[r2SCAN] La3Pt2Ge4 in C2/m: bulk modulus K = 92 GPa
[r2SCAN+rVV10] monoclinic ordered Na1.5Li0.5PaSe3 in C2/m: Pa spin moment magnitude (with SOC) = 0.89 μ_B
[r2SCAN] Nb2Ni3Si Laves phase: unscreened Drude plasma frequency ħω_p = 3.19 eV, lowest bare plasma energy over all polarisations = 2.80 eV, first (lowest) plasmon energy = 20.96 eV, −ε1/ε2 at 633 nm = 0.02, solar energy absorption of an opaque layer = 39 %, daylight transmittance of a 10 nm film = 18 %
[r2SCAN] cubic TiIrPtZn in F-43m: distance between the nearest iridium and zinc atoms = 2.66 Å, distance between the nearest titanium and iridium atoms = 2.66 Å, distance between the nearest titanium and platinum atoms = 2.66 Å
[r2SCAN+rVV10] cubic MnV2Te4 in Fd-3m: magnetic moment per atom = 1.29 μB per atom
[r2SCAN] orthorhombic Sr3Au5 in Cmcm: modulus of rigidity = 18.4 GPa, modulus of elasticity in tension = 47.8 GPa, lateral contraction ratio ν = 0.30, mass density = 9.84 g/cm^3, bulk modulus −V(∂P/∂V) = 39.4 GPa, universal anisotropy factor AU = 0.32
[r2SCAN] Rb2PbF4 in Pbam: m*_DOS (electrons) = 1.9 mₑ, CB effective density of states at 300 K = 6.8e+19 cm^-3, energy of the next conduction band above the lowest one = 0.00 eV, effective mass (holes) = 4.3 mₑ, effective hole mass for density of states calculations = 8.5 mₑ, effective DOS Nv (T = 300 K) = 6.2e+20 cm^-3
[r2SCAN] Gd3Sb5O12 in I-43m: Gd spin moment magnitude (with SOC) = 6.83 μ_B, net spin moment with SOC = 6.97 μB per formula unit
[r2SCAN] BaAu2Ge2 in I4/mmm: unscreened Drude plasma frequency ħω_p = 5.24 eV, lowest bare plasma energy over all polarisations = 5.02 eV, first (lowest) plasmon energy = 11.49 eV, solar energy absorption of an opaque layer = 45 %, daylight transmittance of a 10 nm film = 26 %, hyperbolic spectral bandwidth Δ(ħω) = 0.00 eV
[r2SCAN] tetragonal Ti5Ru4Ir in P4/mmm: ε2 at 0.5 eV excluding the intraband (Drude) term = 41, ε2 at 0.75 eV excluding the intraband (Drude) term = 29, ε2 at 1 eV excluding the intraband (Drude) term = 22, ε2 at 1.25 eV excluding the intraband (Drude) term = 18, ε2 at 1.5 eV excluding the intraband (Drude) term = 20, ε2 at 2 eV excluding the intraband (Drude) term = 35
[r2SCAN] tetragonal TbCo2Ge2 in I4/mmm: unscreened Drude plasma frequency ħω_p = 3.55 eV, first (lowest) plasmon energy = 17.79 eV, solar energy absorption of an opaque layer = 48 %, daylight transmittance of a 10 nm film = 35 %, avg. Im ε_inter for λ from 800 to 2500 nm = 24
[HSE06] orthorhombic TaSe3 in Pmmn: calculated band gap with SOC = 0.00 eV [experiment: TaSe3 (P21/m): band gap 0 eV (a metal, no gap)]
[r2SCAN] monoclinic Ni2PdPt6 in C2/m: ωp = 6.03 eV, RMS Fermi velocity = 5.10 ×10⁵ m/s, λ × ρ0 = 7.74 ×10⁻¹⁶ Ω m², min. plasma freq. = 3.73 eV, ωp,max = 7.34 eV, ρλ along the most favorable axis = 5.36 ×10⁻¹⁶ Ω m²
[r2SCAN] tetragonal Mg8Sn in I4/mmm: unscreened Drude plasma frequency ħω_p = 6.69 eV, lowest bare plasma energy over all polarisations = 6.49 eV, first (lowest) plasmon energy = 11.57 eV, −ε1/ε2 at 633 nm = 1.9, solar energy absorption of an opaque layer = 15 %, daylight transmittance of a 10 nm film = 19 %
[r2SCAN] orthorhombic LaMg2Zn in Cmcm: unscreened Drude plasma frequency ħω_p = 3.43 eV, lowest bare plasma energy over all polarisations = 2.87 eV, first (lowest) plasmon energy = 11.19 eV, −ε1/ε2 at 633 nm = 0.53, solar energy absorption of an opaque layer = 32 %, daylight transmittance of a 10 nm film = 21 %
[r2SCAN+U+rVV10] monoclinic AgFeCl5 in C2/c: energy above the ground-state hull = 66 meV per atom, mass density = 3.08 g/cm^3
[r2SCAN] monoclinic NiCu2 in C2/m: dNN(Ni–Ni) = 2.43 Å, dNN(Cu–Cu) = 2.47 Å
[HSE06] cubic Rb2UNbO6 in Fm-3m: calculated minimum direct band gap = 3.58 eV
[r2SCAN+rVV10] orthorhombic Ca2LaIr in Cmcm: Ca 3d contribution to N(EF) in states per eV per Ca atom = 0.28, La 5d contribution to N(EF) in states per eV per La atom = 0.70, La 4f contribution to N(EF) in states per eV per La atom = 0.033, Ir 5d contribution to N(EF) in states per eV per Ir atom = 0.13
[r2SCAN] hexagonal CaPdZn in P-62m: ε2 at 3 eV excluding the intraband (Drude) term = 6.8, ε2 at 5 eV excluding the intraband (Drude) term = 3.4
[r2SCAN] Ag2Au2Zn5 in C2/m: mass density = 10.9 g/cm^3
[r2SCAN] RbCd(CO3)F in P-6c2: Vzz(F) = 8.14 ×10²¹ V/m², EFG asymmetry parameter η at the F site = 0.00
[r2SCAN] rhombohedral CaAu4InGa2 in R-3m: Au 5d PDOS per atom integrated over occupied states = 9.6, occupied Au 5d band center relative to the Fermi level = -4.87 eV, In 5s PDOS per atom integrated over occupied states = 1.4, occupied In 5s band center relative to the Fermi level = -5.32 eV, In 5p PDOS per atom integrated over occupied states = 2.1, occupied In 5p band center relative to the Fermi level = -3.45 eV
[r2SCAN] rhombohedral Sr2CaPd2Pt7 in R-3m: CIE L* = 83, colour parameter a* = -2, b* = 6, CIELAB chroma C* = 7
[r2SCAN] tetragonal Ga2SeO6 in P42/mnm: m*_DOS (electrons) = 0.26 mₑ, CB effective density of states at 300 K = 3.3e+18 cm^-3, energy of the next conduction band above the lowest one = 1.60 eV, effective mass (holes) = 1.6 mₑ, effective hole mass for density of states calculations = 1.6 mₑ, effective DOS Nv (T = 300 K) = 5.1e+19 cm^-3
[r2SCAN+U] SrCo2(PO4)2 in P-1: modulus of rigidity = 27.6 GPa, modulus of elasticity in tension = 72.3 GPa, lateral contraction ratio ν = 0.31, mass density = 3.71 g/cm^3, bulk modulus −V(∂P/∂V) = 62.6 GPa, universal anisotropy factor AU = 0.79
[r2SCAN] monoclinic Ta5Cu in C2/m: bulk modulus K = 198 GPa
[r2SCAN+rVV10] MnCrTe4 in P2/m: Cr quadrupolar coupling constant CQ (absolute value) = 1.65 MHz, highest-frequency Cr NQR line = 0.827 MHz
[r2SCAN+U] monoclinic NaCuPO4 in P21/c: average atomic basin volume of sodium from Bader analysis = 7.8 Å³, average atomic basin volume of copper from Bader analysis = 10.1 Å³, average atomic basin volume of phosphorus from Bader analysis = 2.8 Å³, average atomic basin volume of oxygen from Bader analysis = 14.0 Å³
[r2SCAN] hexagonal LaPd3Pt2 in P6/mmm: average atomic basin volume of lanthanum from Bader analysis = 20.7 Å³, average atomic basin volume of palladium from Bader analysis = 17.5 Å³, average atomic basin volume of platinum from Bader analysis = 19.1 Å³
[r2SCAN shifted to the HSE06 gap] ilmenite-type ZnGeO3 in R-3: n(E ⊥ c) at 589 nm = 1.95, nc(589 nm) = 1.93
[r2SCAN] rhombohedral ordered Cs0.5Rb0.375Na0.125F in R-3m: m*_DOS (electrons) = 0.46 mₑ, CB effective density of states at 300 K = 7.7e+18 cm^-3, energy of the next conduction band above the lowest one = 0.19 eV, effective mass (holes) = 4.1 mₑ, effective hole mass for density of states calculations = 13 mₑ, effective DOS Nv (T = 300 K) = 1.2e+21 cm^-3